According to r2SCAN, Hf3Zn3N [Fd-3m] has a ΔE_f of -0.80 eV atom⁻¹.
According to r2SCAN0, Sr23Ca8GaO32 [P4/mmm] has a ΔE_f of -2.90 eV atom⁻¹.